Computed values

crystal & symmetry & system & method & remark & result & experimental value \\
\hline
La$_{2}$InGe$_{2}$ & P4/mbm & zirconium dopant on a lanthanum site ($\mathrm{Zr_{La}}$), 25% Zr-doped & DFT (r2SCAN) & - & density of electronic states g(E) within roughly 0.4 eV on either side of the Fermi level 0.405 states/eV per atom & - \\
D019 MoIr$_{3}$ & - & yttrium dopant on an iridium site ($\mathrm{Y_{Ir}}$), 1/18 substitution & DFT-PBEsol & - & density of electronic states g(E) within roughly 0.4 eV on either side of the Fermi level 0.712 states/eV per atom & - \\
SnMoSe$_{4}$ & - & 2D sheet & DFT (r2SCAN) & - & theoretical HOMO-LUMO energy gap ΔE$_{HL}$ 0.000 eV & - \\
CaMg$_{2}$Cu$_{4}$ & I4/mmm & neutral calcium-on-magnesium antisite ($\mathrm{Ca_{Mg}}$), 28-atom cell, chemical potentials of the pure elements & PET-OMAD-S (machine-learned potential) & - & ΔE$_{f}$ 0.67 eV & - \\
Cd$_{2}$AgInS$_{4}$ & Cm & - & PET-MAD-S 1.6 (machine-learned potential) & - & bulk modulus K 55 GPa & - \\
Cu$_{2}$HgSiSe$_{2}$Te$_{2}$(1 1 0) surface & Fmm2 & 11.8 Å thick layer & DFT (LDA) & - & density of electronic states g(E) within roughly 0.2 eV on either side of the Fermi level 0.624 states/eV per atom & - \\
LaPd$_{2}$GaGe & P4/nmm & neutral palladium monovacancy ($\mathrm{V_{Pd}}$) (5-fold site), 30-atom cell, chemical potentials of the pure elements & PET-OMAD-S (machine-learned potential) & - & ΔE$_{f}$ 1.50 eV & - \\
ordered ScPtGa$_{1.5}$Al$_{0.5}$(0 1 0) surface & Cm & 10.5 Å thick layer & r2SCAN+SOC & doubtful: it includes the strain energy of another functional's geometry & surface energy γ 1.68 J m⁻² & - \\
Mg$_{3}$Sc$_{4}$Hf & P4/mmm & neutral scandium monovacancy ($\mathrm{V_{Sc}}$) (next to 4 Hf, 4 Mg and 4 Sc), supercell of 32 atoms & DFT (r2SCAN) & - & mean outward relaxation of the nearest neighbours around the defect -0.013 Å; maximum host-atom displacement 0.095 Å & - \\
Nb2BAs & P63/mmc & Sn substituting for As, 1 in 8 & mBEEF & - & density of electronic states g(E) within roughly 0.4 eV on either side of the Fermi level 0.310 states/eV per atom & - \\
1T-VSe$_{2}$ & P$\bar{3}$m1 & - & DFT (LDA) & - & density of electronic states g(E) within roughly 0.4 eV on either side of the Fermi level 0.742 states/eV per atom; DOS spin polarization near E$_{F}$ 7.73 %; highest spin moment of any atom 0.491 μB & - \\
BeZnS$_{2}$ & - & (11$\bar{2}$0) slab, ≈7-Å-thick layer, film plane {110} in the underlying cubic frame, outermost S exchanged for Se & DFT (LDA) & - & ionization energy 6.37 eV & - \\
La$_{2}$RuCo$_{3}$(10$\bar{1}$0) surface & P6$_{3}$/mmc & 4.4 Å thick layer & DFT (r2SCAN) & - & density of electronic states g(E) within roughly 0.2 eV on either side of the Fermi level 0.820 states/eV per atom; DOS spin polarization near E$_{F}$ -11.88 %; highest spin moment of any atom 1.954 μB & - \\
VPd$_{14}$Al & P4/mmm & neutral vanadium-on-palladium antisite (site 4 of 5), 32-atom cell, chemical potentials of the pure elements & DFT (LDA) & doubtful: it includes the strain energy of another functional's geometry & ΔE$_{f}$ -0.46 eV & - \\
Zn$_{3}$Al & I4/mmm & germanium dopant on an aluminum site ($\mathrm{Ge_{Al}}$), 1/8 substitution & MS0 & - & density of electronic states g(E) within roughly 0.4 eV on either side of the Fermi level 0.307 states/eV per atom & - \\
MgTi$_{5}$ & P$\bar{6}$m2 & neutral titanium-on-magnesium antisite ($\mathrm{Ti_{Mg}}$), in the titanium-rich limit, using a cell of 24 atoms & r2SCAN+rVV10 & doubtful: it includes the strain energy of another functional's geometry & ΔE$_{f}$ 0.19 eV & - \\
stannite Cu2HgSnSe4 & I-42m & Ag substituting for Cu, 1 in 8 & hybrid DFT (HSE06) & - & theoretical largest spacing between adjacent energy levels near the Fermi level 0.279 eV; theoretical HOMO-LUMO energy gap ΔE$_{HL}$ 0.279 eV & undoped Cu2HgSnSe4 (tetragonal, I-42m): band gap = 0.17 eV \\
Ti$_{2}$MnIr$_{2}$CuGa$_{2}$ & P$\bar{4}$m2 & neutral iridium-on-copper antisite ($\mathrm{Ir_{Cu}}$), 32-atom cell, chemical potentials of the pure elements & SCAN+rVV10 & doubtful: it includes the strain energy of another functional's geometry & ΔE$_{f}$ -0.81 eV & - \\
MnTeMoO6 & - & neutral Mn vacancy in a sheet, 36-atom cell & DFT (r2SCAN) & - & total spin magnetic moment of the cell 13 μB; highest spin moment of any atom 4.215 μB & - \\
GdTaO4 & P2/c & Ge substituting for Ta, 1 in 4 & hybrid DFT (HSE06) & - & theoretical largest spacing between adjacent energy levels near the Fermi level 4.995 eV; theoretical HOMO-LUMO energy gap ΔE$_{HL}$ 0.000 eV; total spin magnetic moment of the cell 27 μB; highest spin moment of any atom 6.846 μB & - \\
TiIr$_{2}$RhAl$_{4}$ & R$\bar{3}$m & indium dopant on an aluminum site ($\mathrm{In_{Al}}$) (8-fold site), 1/16 substitution & HISS & not the ground state; doubtful: the cells may be in different spin or electronic states, so their differences needn't come from the stated change & density of electronic states g(E) within roughly 0.4 eV on either side of the Fermi level 0.139 states/eV per atom; DOS spin polarization near E$_{F}$ 14.82 %; total spin magnetic moment of the cell 7.625 μB; highest spin moment of any atom 1.434 μB & - \\
NaLa2RuO6 & P21/c & Re substituting for Ru, 1 in 4 & SevenNet-l3i5 (machine-learned potential) & not the ground state & substitution energy E$_{sub}$ -2.51 eV & - \\
Y$_{2}$Sb(1 0 1) surface & P4/nmm & 11.7 Å thick layer & DFT-PBEsol & - & density of electronic states g(E) within roughly 0.2 eV on either side of the Fermi level 1.338 states/eV per atom & - \\
ZrP & R3m & neutral Zr interstitial, 28-atom cell, P-rich & SCAN & doubtful: it includes the strain energy of another functional's geometry & ΔE$_{f}$ 6.92 eV & - \\